According to r²SCAN+rVV10, a C atom (in C3H7O; bonded to H, O and 2 C) of reacted iPrOH (split into C3H7O (on Hf) and H (on O)) on clean monoclinic HfO2(001) surface (surface concentration Γ = 0.95 nm⁻²) (remark: the surface is metastable, as it has a lower form; other products may be lower) has a bond length C-H of 1.10 Å, a bond length C-O of 1.44 Å, a bond length C-C of 1.52 Å and a height above the adsorbate-free surface's top heavy atom of 2.1 Å.